DFT results

(001)-oriented Ca2Pd5As2 surface [P4/mmm] by the study of adsorption in the RPA (on RPBE's orbitals and structures) → ΔE_RPA (top − best non-top site) for H adsorption 0.37 eV